Calculated properties

Task: estimate the GGA-PBEsol result for LiO6TiV2 (#8).
Answer: formation energy -2.6 eV per atom

Q: What does r²SCAN give for CuMgO6Zn4 (#156) (remark: doubtful: it includes the strain energy of another functional's geometry)?
A: The formation energy is -1.6 eV per atom.

Task: estimate the GGA-PBEsol result for GeNi3PdSi3 (#6).
Answer: formation energy -0.5 eV per atom

Task: estimate the GGA-PBE result for O6Sn3Zr (#123) (remark: doubtful: it includes the strain energy of another functional's geometry).
Answer: formation energy -1.8 eV per atom

Q: What does PET-OMat-S (machine-learned potential) give for As3CaLi3Mn (#148)?
A: The formation energy is -0.6 eV per atom.

Q: What does GGA-PBE give for As4CaCo4Sr (#12)?
A: The formation energy is -0.5 eV per atom.

Task: estimate the MACE-MPA-0+D3(BJ) (machine-learned potential) result for a two-dimensional crystal of ordered In0.5Ga0.5Se.
Answer: formation energy -0.5 eV per atom

Q: What does WC give for In3N4Y (#221)?
A: The formation energy is -0.5 eV per atom.